Computed values

| crystal | space group | system | functional | remark | result |
|---|---|---|---|---|---|
| MgZn4S3Se2 | Imm2, no. 44 | - | DFT-PBEsol | - | Hill shear modulus 27.30 GPa; VRH Young's modulus 72.27 GPa; VRH Poisson's ratio 0.324; polycrystalline longitudinal elastic wave velocity v_l 4.963 km/s; transverse wave speed c_T in a polycrystalline solid 2.534 km/s |
| ordered Ta0.2Nb0.8Ru | P2/m, no. 10 | - | PET-OMat-S (machine-learned potential) | - | Hill shear modulus 79.46 GPa; VRH Young's modulus 213.7 GPa; VRH Poisson's ratio 0.344; polycrystalline longitudinal elastic wave velocity v_l 5.541 km/s; transverse wave speed c_T in a polycrystalline solid 2.699 km/s; θ_D from elastic constants 357.5 K |
| Ge2BiSbTe5 | P1, no. 1 | - | PET-MAD-S 1.6 (machine-learned potential) | - | Hill shear modulus 14.99 GPa; VRH Young's modulus 36.99 GPa; VRH Poisson's ratio 0.234; polycrystalline longitudinal elastic wave velocity v_l 2.630 km/s; transverse wave speed c_T in a polycrystalline solid 1.549 km/s; θ_D from elastic constants 159.5 K |
| Fe7InAl4 | P-3m1, no. 164 | - | MACE-MPA-0 (machine-learned potential) | - | Hill shear modulus 68.11 GPa; VRH Young's modulus 176.8 GPa; elastic modulus C11 267.4 GPa; elastic modulus C12 94.54 GPa; elastic modulus C13 80.48 GPa; elastic modulus C33 268.4 GPa |
| Ti4FeCo3 | I4/mmm, no. 139 | 50% unlike-species pairs, I4/mmm ordering | EAM (force field) | - | Hill shear modulus 37.08 GPa; VRH Young's modulus 101.8 GPa; max. Γ phonon freq. (computed cell) 307.7 cm⁻¹; ΔE relative to the P4/mmm configuration -4.198 meV atom⁻¹; VRH Poisson's ratio 0.372; polycrystalline longitudinal elastic wave velocity v_l 5.406 km/s |
| VCrIr10 | Imm2, no. 44 | - | PET-OMat-S (machine-learned potential) | - | Hill shear modulus 158.3 GPa; VRH Young's modulus 409.1 GPa; VRH Poisson's ratio 0.292; polycrystalline longitudinal elastic wave velocity v_l 5.220 km/s; transverse wave speed c_T in a polycrystalline solid 2.827 km/s; θ_D from elastic constants 388.3 K |
| Ga2Al4As3Sb3 | P3m1, no. 156 | - | DFT-PBEsol | - | Hill shear modulus 31.62 GPa; VRH Young's modulus 80.46 GPa; elastic modulus C11 104.3 GPa; elastic modulus C12 38.35 GPa; elastic modulus C13 31.58 GPa; elastic modulus C33 118.3 GPa |
| Mo2W7 | P-3m1, no. 164 | - | PET-OMat-S (machine-learned potential) | - | Hill shear modulus 137.6 GPa; VRH Young's modulus 355.5 GPa; elastic modulus C11 463.7 GPa; elastic modulus C12 190.5 GPa; elastic modulus C13 198.0 GPa; elastic modulus C33 457.8 GPa |
| Mo2NiCo | P4/mmm | - | MACE-MPA-0 (machine-learned potential) | - | Hill shear modulus 94.52 GPa; VRH Young's modulus 251.6 GPa; elastic modulus C11 318.5 GPa; elastic modulus C12 231.9 GPa; elastic modulus C13 183.4 GPa; elastic modulus C33 400.1 GPa |
| Ca2MgPt4Ge3 | P-4m2, no. 115 | - | MACE-MPA-0 (machine-learned potential) | - | Hill shear modulus 21.68 GPa; VRH Young's modulus 60.16 GPa; elastic modulus C11 111.3 GPa; elastic modulus C12 58.76 GPa; elastic modulus C13 91.32 GPa; elastic modulus C33 138.2 GPa |
| zinc metagermanate (ZnGeO3) | Amm2, no. 38 | - | DFT-PBEsol | - | Hill shear modulus 37.17 GPa; VRH Young's modulus 99.13 GPa; VRH Poisson's ratio 0.334; polycrystalline longitudinal elastic wave velocity v_l 5.868 km/s; transverse wave speed c_T in a polycrystalline solid 2.933 km/s; θ_D from elastic constants 403.6 K |
| Au4NiGa | Cmmm, no. 65 | - | MACE-MPA-0 (machine-learned potential) | - | Hill shear modulus 24.74 GPa; VRH Young's modulus 69.76 GPa; VRH Poisson's ratio 0.410; polycrystalline longitudinal elastic wave velocity v_l 3.228 km/s; transverse wave speed c_T in a polycrystalline solid 1.263 km/s; θ_D from elastic constants 167.9 K |
| BaCdS2O8 | R-3, no. 148 | - | MACE-MPA-0 (machine-learned potential) | - | Hill shear modulus 22.75 GPa; VRH Young's modulus 58.35 GPa; elastic modulus C11 85.90 GPa; elastic modulus C12 33.08 GPa; elastic modulus C13 33.91 GPa; elastic modulus C33 47.15 GPa |
| ZrGeSi4N8 | I-4, no. 82 | - | PET-OMat-S (machine-learned potential) | doubtful: the cell is unstable against strain in DFT | Hill shear modulus 79.46 GPa; VRH Young's modulus 211.1 GPa; elastic modulus C11 276.3 GPa; elastic modulus C12 214.1 GPa; elastic modulus C13 164.5 GPa; elastic modulus C33 233.4 GPa |
| IrCo6Pt | P-6m2, no. 187 | - | DFT-PBEsol | - | Hill shear modulus 114.0 GPa; VRH Young's modulus 295.4 GPa; elastic modulus C11 385.1 GPa; elastic modulus C12 183.5 GPa; elastic modulus C13 143.8 GPa; elastic modulus C33 464.5 GPa |
| Nb3SnC | Cmcm, no. 63 | - | PET-OMat-S (machine-learned potential) | - | Hill shear modulus 58.96 GPa; VRH Young's modulus 157.5 GPa; VRH Poisson's ratio 0.335; polycrystalline longitudinal elastic wave velocity v_l 5.377 km/s; transverse wave speed c_T in a polycrystalline solid 2.676 km/s; θ_D from elastic constants 351.1 K |
| LaTiP2 | R-3m, no. 166 | - | PET-MAD-S 1.6 (machine-learned potential) | - | Hill shear modulus 64.16 GPa; VRH Young's modulus 155.6 GPa; elastic modulus C11 163.6 GPa; elastic modulus C12 41.83 GPa; elastic modulus C13 59.22 GPa; elastic modulus C33 166.5 GPa |
| B4P3As | P3m1, no. 156 | - | PET-OMat-S (machine-learned potential) | - | Hill shear modulus 144.3 GPa; VRH Young's modulus 327.3 GPa; elastic modulus C11 356.2 GPa; elastic modulus C12 61.29 GPa; elastic modulus C13 26.18 GPa; elastic modulus C33 400.2 GPa |
| Y2Zr2Rh3 | R-3m | - | MACE-MPA-0 (machine-learned potential) | - | Hill shear modulus 30.69 GPa; VRH Young's modulus 83.19 GPa; elastic modulus C11 147.8 GPa; elastic modulus C12 83.92 GPa; elastic modulus C13 78.59 GPa; elastic modulus C33 104.8 GPa |
| FeIr2Co | Pmmn, no. 59 | - | PET-OMat-S (machine-learned potential) | - | Hill shear modulus 128.0 GPa; VRH Young's modulus 305.7 GPa; VRH Poisson's ratio 0.194; polycrystalline longitudinal elastic wave velocity v_l 4.528 km/s; transverse wave speed c_T in a polycrystalline solid 2.789 km/s; θ_D from elastic constants 393.8 K |
| HgCd4Se2Te3 | R3m, no. 160 | - | Stillinger-Weber (force field) | - | Hill shear modulus 21.75 GPa; VRH Young's modulus 56.43 GPa; elastic modulus C11 77.60 GPa; elastic modulus C12 31.82 GPa; elastic modulus C13 29.49 GPa; elastic modulus C33 81.35 GPa |
| YAgAl | P6_3/mmc, no. 194 | - | PET-OMat-S (machine-learned potential) | - | Hill shear modulus 35.42 GPa; VRH Young's modulus 91.18 GPa; elastic modulus C11 143.6 GPa; elastic modulus C12 52.98 GPa; elastic modulus C13 48.99 GPa; elastic modulus C33 80.69 GPa |
| GaAl4BSb6 | P3m1, no. 156 | - | PET-OMAD-S (machine-learned potential) | - | Hill shear modulus 28.79 GPa; VRH Young's modulus 73.41 GPa; elastic modulus C11 93.96 GPa; elastic modulus C12 33.45 GPa; elastic modulus C13 31.15 GPa; elastic modulus C33 111.1 GPa |
| Pd6SbTe2 | I4mm, no. 107 | - | PET-OMat-S (machine-learned potential) | - | Hill shear modulus 20.79 GPa; VRH Young's modulus 57.91 GPa; elastic modulus C11 114.8 GPa; elastic modulus C12 64.84 GPa; elastic modulus C13 83.00 GPa; elastic modulus C33 127.8 GPa |
| ReSTe | F-43m, no. 216 | - | DFT-PBEsol | - | Hill shear modulus 46.51 GPa; VRH Young's modulus 117.2 GPa; elastic modulus C11 134.7 GPa; elastic modulus C12 54.32 GPa; elastic modulus C44 51.28 GPa; VRH Poisson's ratio 0.259 |
| Re5Ga | Cmmm, no. 65 | - | MACE-MPA-0 (machine-learned potential) | - | Hill shear modulus 37.94 GPa; VRH Young's modulus 108.6 GPa; VRH Poisson's ratio 0.431; polycrystalline longitudinal elastic wave velocity v_l 4.131 km/s; transverse wave speed c_T in a polycrystalline solid 1.436 km/s; θ_D from elastic constants 196.8 K |
| In2GeF6 | C2/m, no. 12 | - | PET-OMat-S (machine-learned potential) | - | Hill shear modulus 6.99 GPa; VRH Young's modulus 18.23 GPa; VRH Poisson's ratio 0.304; polycrystalline longitudinal elastic wave velocity v_l 2.447 km/s; transverse wave speed c_T in a polycrystalline solid 1.298 km/s; θ_D from elastic constants 163.3 K |
| Ga6BAs7 | R3m, no. 160 | - | PET-MAD-S 1.6 (machine-learned potential) | - | Hill shear modulus 44.53 GPa; VRH Young's modulus 110.0 GPa; elastic modulus C11 131.3 GPa; elastic modulus C12 39.14 GPa; elastic modulus C13 32.23 GPa; elastic modulus C33 151.9 GPa |
| Co3CuAl2 | P3m1, no. 156 | - | EAM (force field) | doubtful: it relaxed to a cell whose proportions differ from the given one's by over 8% | Hill shear modulus 35.02 GPa; VRH Young's modulus 92.91 GPa; elastic modulus C11 147.2 GPa; elastic modulus C12 64.68 GPa; elastic modulus C13 51.97 GPa; elastic modulus C33 172.2 GPa |
| AlMo3 | Fm-3m | - | EAM (force field) | - | Hill shear modulus 75.12 GPa; VRH Young's modulus 196.7 GPa; elastic modulus C11 271.9 GPa; elastic modulus C12 121.9 GPa; elastic modulus C44 75.20 GPa; VRH Poisson's ratio 0.309 |
| BiTiO3 | P6_3/mmc, no. 194 | - | SevenNet-0 (machine-learned potential) | - | Hill shear modulus 28.10 GPa; VRH Young's modulus 79.20 GPa; elastic modulus C11 173.3 GPa; elastic modulus C12 149.8 GPa; elastic modulus C13 118.5 GPa; elastic modulus C33 189.0 GPa |
| Na5HF4 | C2/m | - | PET-MAD-S 1.6 (machine-learned potential) | - | Hill shear modulus 31.54 GPa; VRH Young's modulus 75.93 GPa; VRH Poisson's ratio 0.204; polycrystalline longitudinal elastic wave velocity v_l 5.729 km/s; transverse wave speed c_T in a polycrystalline solid 3.495 km/s; θ_D from elastic constants 497.2 K |